polar orthorhombic (Pca21) HfO2 with Al on 12.5% of the cation sites and W on 6.25% of the cation sites, stress-free, one quasi-random Hf26Al4W2O64 cell, uniform polarization reversal through the tetragonal structure / DFT-LDA (remark: not checked against measurements; the tetragonal structure is distorted) / energy of the reversed state relative to the start, with the dopants left in place -15.1 meV per formula unit / spontaneous polarization (half the charge switched along c) 48.5 μC/cm²